r2SCAN + spin-orbit coupling predicts that holes in BaSiO₃ in C2/c (remark: The holes are so heavy that they may hop rather than move in bands, which the calculation assumes) has a Seebeck coefficient at 300 K (doping 1e+21 per cm³) of 142 μV/K.
r2SCAN + spin-orbit coupling gives electrons in CaB₁₂H₁₂ in C2/c a Seebeck coefficient at 300 K (doping 1e+21 per cm³) of -27 μV/K.
HSE06 gives holes in NdTeCl in P4/nmm a Seebeck coefficient at 300 K (doping 1e+21 per cm³) of 19 μV/K.
r2SCAN + spin-orbit coupling predicts that holes in Sn₂Mg₂Ba in P4/nmm (remark: The undoped crystal's own electrons and holes change the coefficient by 10 μV/K or more up to 10²¹ per cm³ at 300 K, up to 10²¹ at 600 K and up to 10²¹ at 900 K, and the second set's often at heavier doping and lower temperature too. Those values, of which some even have their sign reversed, hang on the overlap, and on giving electrons and holes the same relaxation time. r2SCAN can close a real gap. HSE06 gives these bands no gap) has a Seebeck coefficient at 300 K (doping 1e+20 per cm³) of 4 μV/K.
HSE06 predicts that electrons in Bi2(SeO3)3 in P21/c has a Seebeck coefficient at 300 K (doping 1e+21 per cm³) of -59 μV/K.
HSE06 + spin-orbit coupling gives electrons in LaTe₃ in Cmcm a Seebeck coefficient at 300 K (doping 1e+18 per cm³) of 0 μV/K, a Seebeck coefficient at 300 K (doping 1e+19 per cm³) of 0 μV/K, a Seebeck coefficient at 300 K (doping 1e+20 per cm³) of 0 μV/K and a Seebeck coefficient at 300 K (doping 1e+21 per cm³) of 0 μV/K.
HSE06 + spin-orbit coupling predicts that holes in Cu2GeO3 in Cc has a Seebeck coefficient at 300 K (doping 1e+18 per cm³) of 699 μV/K, a Seebeck coefficient at 300 K (doping 1e+19 per cm³) of 500 μV/K, a Seebeck coefficient at 300 K (doping 1e+20 per cm³) of 302 μV/K and a Seebeck coefficient at 300 K (doping 1e+21 per cm³) of 112 μV/K.
HSE06 + spin-orbit coupling predicts that electrons in BiTeSe₃ in P2₁/m has a Seebeck coefficient at 300 K (doping 1e+18 per cm³) of 0 μV/K, a Seebeck coefficient at 300 K (doping 1e+19 per cm³) of 0 μV/K, a Seebeck coefficient at 300 K (doping 1e+20 per cm³) of 0 μV/K and a Seebeck coefficient at 300 K (doping 1e+21 per cm³) of -3 μV/K.
r2SCAN + spin-orbit coupling gives electrons in ZrY₂O₅ in Pnma a Seebeck coefficient at 300 K (doping 1e+21 per cm³) of -25 μV/K.
HSE06 + spin-orbit coupling gives holes in CuAs3O8 in C2/m (remark: The holes are so heavy that they may hop rather than move in bands, which the calculation assumes) a Seebeck coefficient at 300 K (doping 1e+18 per cm³) of 777 μV/K, a Seebeck coefficient at 300 K (doping 1e+19 per cm³) of 578 μV/K, a Seebeck coefficient at 300 K (doping 1e+20 per cm³) of 380 μV/K and a Seebeck coefficient at 300 K (doping 1e+21 per cm³) of 181 μV/K.
HSE06 + spin-orbit coupling gives electrons in Ge₃As₂Te₆ in R3m a Seebeck coefficient at 300 K (doping 1e+18 per cm³) of 46 μV/K, a Seebeck coefficient at 300 K (doping 1e+19 per cm³) of 45 μV/K, a Seebeck coefficient at 300 K (doping 1e+20 per cm³) of 19 μV/K and a Seebeck coefficient at 300 K (doping 1e+21 per cm³) of -16 μV/K.
HSE06 + spin-orbit coupling gives holes in Sr3MgPdO6 in R-3c a Seebeck coefficient at 300 K (doping 1e+18 per cm³) of 712 μV/K, a Seebeck coefficient at 300 K (doping 1e+19 per cm³) of 514 μV/K, a Seebeck coefficient at 300 K (doping 1e+20 per cm³) of 316 μV/K and a Seebeck coefficient at 300 K (doping 1e+21 per cm³) of 123 μV/K.
HSE06 + spin-orbit coupling gives holes in La₃Si₃Cl₂ in C2/m a Seebeck coefficient at 300 K (doping 1e+18 per cm³) of -2 μV/K, a Seebeck coefficient at 300 K (doping 1e+19 per cm³) of -2 μV/K, a Seebeck coefficient at 300 K (doping 1e+20 per cm³) of -2 μV/K and a Seebeck coefficient at 300 K (doping 1e+21 per cm³) of -10 μV/K.
r2SCAN + spin-orbit coupling predicts that holes in BiAsSe₃ in P2₁/m (remark: The undoped crystal's own electrons and holes change the coefficient by 10 μV/K or more up to 10¹⁸ per cm³ at 300 K, up to 10¹⁹ at 600 K and up to 10²⁰ at 900 K, and the second set's often at heavier doping and lower temperature too. Those values hang on the gap, and on giving electrons and holes the same relaxation time. r2SCAN usually makes a gap too narrow. HSE06 gives these bands a gap of 0.30 eV) has a Seebeck coefficient at 300 K (doping 1e+21 per cm³) of 38 μV/K.
r2SCAN + spin-orbit coupling predicts that electrons in Ca4SiN4 in P21/c has a Seebeck coefficient at 300 K (doping 1e+21 per cm³) of -20 μV/K.
HSE06 + spin-orbit coupling predicts that electrons in Heusler LiAg2In in Fm-3m has a Seebeck coefficient at 300 K (doping 1e+18 per cm³) of 0 μV/K, a Seebeck coefficient at 300 K (doping 1e+19 per cm³) of 0 μV/K, a Seebeck coefficient at 300 K (doping 1e+20 per cm³) of 0 μV/K and a Seebeck coefficient at 300 K (doping 1e+21 per cm³) of 0 μV/K.
r2SCAN + spin-orbit coupling gives holes in LaNb7O19 in P321 a Seebeck coefficient at 300 K (doping 1e+18 per cm³) of 591 μV/K, a Seebeck coefficient at 300 K (doping 1e+19 per cm³) of 395 μV/K, a Seebeck coefficient at 300 K (doping 1e+20 per cm³) of 210 μV/K and a Seebeck coefficient at 300 K (doping 1e+21 per cm³) of 15 μV/K.
HSE06 + spin-orbit coupling predicts that holes in BiScSe3 in R3m has a Seebeck coefficient at 300 K (doping 1e+21 per cm³) of 22 μV/K.
HSE06 + spin-orbit coupling gives electrons in melilite-type Be₂La₂GeO₇ a Seebeck coefficient at 300 K (doping 1e+18 per cm³) of -410 μV/K, a Seebeck coefficient at 300 K (doping 1e+19 per cm³) of -218 μV/K and a Seebeck coefficient at 300 K (doping 1e+20 per cm³) of -72 μV/K.
r2SCAN + spin-orbit coupling predicts that electrons in nevskite (BiSe) (remark: The undoped crystal's own electrons and holes change the coefficient by 10 μV/K or more up to 10²⁰ per cm³ at 300 K, up to 10²⁰ at 600 K and up to 10²⁰ at 900 K, and the second set's often at heavier doping and lower temperature too. Those values hang on the overlap, and on giving electrons and holes the same relaxation time. r2SCAN can close a real gap. HSE06 gives these bands no gap) has a Seebeck coefficient at 300 K (doping 1e+21 per cm³) of -23 μV/K.
HSE06 + spin-orbit coupling gives holes in 3R-CaSi2 in R-3m a Seebeck coefficient at 300 K (doping 1e+18 per cm³) of -27 μV/K, a Seebeck coefficient at 300 K (doping 1e+19 per cm³) of -27 μV/K, a Seebeck coefficient at 300 K (doping 1e+20 per cm³) of -25 μV/K and a Seebeck coefficient at 300 K (doping 1e+21 per cm³) of 8 μV/K.
r2SCAN + spin-orbit coupling predicts that holes in Bi₃Sr₂ in Pnna (remark: The undoped crystal's own electrons and holes change the coefficient by 10 μV/K or more up to 10²¹ per cm³ at 300 K, up to 10²¹ at 600 K and up to 10²¹ at 900 K, and the second set's often at heavier doping and lower temperature too. Those values, of which some even have their sign reversed, hang on the overlap, and on giving electrons and holes the same relaxation time. r2SCAN can close a real gap. HSE06 gives these bands no gap) has a Seebeck coefficient at 300 K (doping 1e+18 per cm³) of -9 μV/K, a Seebeck coefficient at 300 K (doping 1e+19 per cm³) of -9 μV/K and a Seebeck coefficient at 300 K (doping 1e+20 per cm³) of -9 μV/K.
HSE06 + spin-orbit coupling predicts that holes in NiNbTe₅ in Cmcm has a Seebeck coefficient at 300 K (doping 1e+18 per cm³) of 0 μV/K, a Seebeck coefficient at 300 K (doping 1e+19 per cm³) of 0 μV/K and a Seebeck coefficient at 300 K (doping 1e+20 per cm³) of 0 μV/K.
r2SCAN + spin-orbit coupling predicts that electrons in Al₂BaSe₄ in Cccm has a Seebeck coefficient at 300 K (doping 1e+21 per cm³) of -34 μV/K.
r2SCAN + spin-orbit coupling gives holes in 2H-CaGe₂ (remark: The undoped crystal's own electrons and holes change the coefficient by 10 μV/K or more up to 10²⁰ per cm³ at 300 K, up to 10²⁰ at 600 K and up to 10²⁰ at 900 K, and the second set's often at heavier doping and lower temperature too. Those values, of which some even have their sign reversed, hang on the overlap, and on giving electrons and holes the same relaxation time. r2SCAN can close a real gap. HSE06 gives these bands no gap) a Seebeck coefficient at 300 K (doping 1e+21 per cm³) of 8 μV/K.
HSE06 + spin-orbit coupling predicts that holes in SnSrBa in Pnma has a Seebeck coefficient at 300 K (doping 1e+21 per cm³) of 8 μV/K.
HSE06 + spin-orbit coupling gives holes in alpha-AlCaBaF₇ (remark: The holes are so heavy that they may hop rather than move in bands, which the calculation assumes) a Seebeck coefficient at 300 K (doping 1e+18 per cm³) of 750 μV/K, a Seebeck coefficient at 300 K (doping 1e+19 per cm³) of 552 μV/K, a Seebeck coefficient at 300 K (doping 1e+20 per cm³) of 353 μV/K and a Seebeck coefficient at 300 K (doping 1e+21 per cm³) of 147 μV/K.
HSE06 + spin-orbit coupling gives holes in AlBiBa₂O₆ in Fm3̄m a Seebeck coefficient at 300 K (doping 1e+18 per cm³) of 726 μV/K, a Seebeck coefficient at 300 K (doping 1e+19 per cm³) of 528 μV/K, a Seebeck coefficient at 300 K (doping 1e+20 per cm³) of 331 μV/K and a Seebeck coefficient at 300 K (doping 1e+21 per cm³) of 146 μV/K.
HSE06 + spin-orbit coupling gives holes in AgNO₃ phase II a Seebeck coefficient at 300 K (doping 1e+21 per cm³) of 71 μV/K.
HSE06 + spin-orbit coupling gives holes in LaBiO3 in R3c a Seebeck coefficient at 300 K (doping 1e+18 per cm³) of 730 μV/K, a Seebeck coefficient at 300 K (doping 1e+19 per cm³) of 532 μV/K, a Seebeck coefficient at 300 K (doping 1e+20 per cm³) of 337 μV/K and a Seebeck coefficient at 300 K (doping 1e+21 per cm³) of 166 μV/K.
HSE06 + spin-orbit coupling gives electrons in NiTaTe₅ in Cmcm a Seebeck coefficient at 300 K (doping 1e+20 per cm³) of -1 μV/K and a Seebeck coefficient at 300 K (doping 1e+21 per cm³) of -3 μV/K.
HSE06 + spin-orbit coupling gives holes in Ca₂BaS₃ in P3̄m1 a Seebeck coefficient at 300 K (doping 1e+21 per cm³) of 59 μV/K.